TlFeCl3 (C2/m) by r2SCAN+U+rVV10 → m*_DOS (electrons) 17 m_e, NC (300 K) 1.7e+21 cm⁻³, energy difference from the first conduction band to the next with the same spin 0.00 eV, mh 41 m_e, effective hole mass for density of states calculations 16 m_e, effective density of states in the valence band at 300 K 1.6e+21 cm⁻³
Fe7Ni2 (P-3m1) by DFT (r2SCAN) → electronic density of states at the Fermi level N(EF) 0.58 per eV per atom
Fr2Zr(PO4)2 (P-3m1) by DFT (r2SCAN) → ab-plane hole mass 4.6 m_e, hole mass parallel to the c-axis 22 m_e
Ba3Sr2Pd2 (C2/m) by DFT (r2SCAN) → average Bader volume of Ba 38.7 Å3, average Bader volume of Sr 40.9 Å3, average Bader volume of Pd 49.0 Å3
Fe5Ni (P4/mmm) by DFT (r2SCAN) → electronic density of states at the Fermi level N(EF) 0.66 per eV per atom
PH2F3 (Cmc21) by r2SCAN+rVV10 → m*h,a 2.4 m_e, hole mass parallel to the c-axis 3.1 m_e, m*h,b 3.6 m_e
Al2SnCl8 (C2/c) by r2SCAN+rVV10 → ΔEf -1.67 eV per atom
Rb2AgInCl6 double perovskite (Fm-3m) by hybrid DFT (HSE06) → calculated minimum direct band gap 2.33 eV, calculated band gap in the presence of spin-orbit coupling 2.31 eV
Na2LiAsSe4 (I-4) by r2SCAN+rVV10 → energy spacing of the two uppermost valence bands 0.00 eV
Ca2Pt4CuSi3 (P-4m2) by DFT (r2SCAN) → ρλ product along the least favorable axis 23.2 ×10⁻¹⁶ Ω m²
Y2Ga8Al (P4/mmm) by DFT (r2SCAN) → plasma energy ħω_p 5.57 eV, √⟨v_F²⟩ 7.94 ×10⁵ m/s, ρ0λ product 14.1 ×10⁻¹⁶ Ω m², lowest free-carrier plasma energy 5.40 eV, maximum plasma frequency 5.89 eV, resistivity–mean free path product along the best axis 13.0 ×10⁻¹⁶ Ω m²
CaLa2Ni9 (R3m) by DFT (r2SCAN) (remark: metallic, and in good metals electrons carry most of the heat) → K/G 2.57, speed of sound (longitudinal) 4.82 km s⁻¹, transverse speed of sound 2.44 km s⁻¹, vm 2.73 km s⁻¹, Debye temperature θD 332 K, κ_min 0.90 W/m·K